MgHfPd4Zn2 (P4/mmm) was studied in r2SCAN, where its electric field gradient Vzz at Mg equals 0.21 ×10²¹ V/m², its EFG asymmetry parameter η at the Mg site equals 0.00, its Mg quadrupolar coupling magnitude equals 1.00 MHz, its highest Mg NQR frequency equals 0.301 MHz, its electric field gradient Vzz at Hf equals 6.72 ×10²¹ V/m² and its EFG asymmetry parameter η at the Hf site equals 0.00.
Within r²SCAN+rVV10, Ca3Se4Y (Cmmm) is found to have an E_form of -2.25 eV/atom.
C21H14F2OS (P21) was studied in HSE06, where its calculated E_gap equals 3.38 eV.
Within r²SCAN with spin–orbit coupling, H6I2N2Sr (C2/m) is found to have a valence-band spin-splitting energy of 0.00 meV, a VB spin-splitting coefficient α of 0.00 eV Å, a magnitude of the conduction-band spin splitting of 0.00 meV and a spin-splitting coefficient α for conduction electrons of 0.00 eV Å.